DFT-r2SCAN gives MgLaSn2 in P4/mmm, tetragonal (remark: doubtful) a mean Fermi velocity of 6.504 10⁵ m/s. DFT-r2SCAN predicts that Sc2AlN3 in C2/m, monoclinic (+2.25% shear, axes [010] and [100]) has a lowest optical phonon at the zone centre (negative if imaginary) of 52.52 cm⁻¹.